Calculated properties

We ran GFN1-xTB (tight binding) on an isolated sheet of NbMoS<sub>2</sub>Se<sub>2</sub> and found that its electronic density of states near the Fermi level (within about 0.4 eV) is 0.646 states/eV per atom.